Simulation summary

stack of MoSe2, WSe2 and WSe2 (bottom to top) in AbA BcB CaC stacking, sites labeled bottom to top, uppercase for anions and lowercase for cations, strained to the same lattice parameter
functional: r2SCAN+rVV10
remark: not checked against measurements
lattice constant: 3.303 Å
biaxial strain of the MoSe2 layer: 0.02 %
biaxial strain of the WSe2 layer: -0.01 %
interlayer binding energy (per interface): 21.56 meV/Å²
electrostatic potential step (vacuum above minus below): -60.2 mV
out-of-plane 2D polarization (positive upward): -0.533 pC/m

am-InGaZnO4, O atom (bonded to 1 In, 1 Ga and 1 Zn; 3.19 Å from the defect) at interstitial H (charge -1; as a hydroxyl; nearest metals Ga at 2.4 Å, Zn at 2.7 Å, In at 2.7 Å, Ga at 2.9 Å and Ga at 3.0 Å)
functional: HSE06 on r2SCAN geometries
remark: such values missed their lab check; a learned potential made the glass; metals trap two of the electrons, and in HSE06 such forms are almost never as stable as charge +1; includes a lasting rearrangement of the glass; the sign means little, as η is near 1
quadrupole coupling C_Q of ¹⁷O: 4.55 MHz

c-BN
functional: GGA-PBEsol
distance from B to N (the 4 nearest N): 1.56 Å
stretching force constant between B and N (the 4 nearest N): 10.0 eV/Å²

an extra O atom in amorphous Ru70Ta30, in one cell, at the highest saddle of the easiest endless path, with nearby atoms Ta 1.96, Ta 1.97, Ru 2.12 Å away, without zero-point energy
functional: r²SCAN
remark: not checked against measurements; for H in metallic glasses such barriers are mostly above the measured ones; a learned potential made the glass
activation energy of permeation (per atom, from triplet O2 gas): -0.74 eV
activation energy of diffusion: 1.68 eV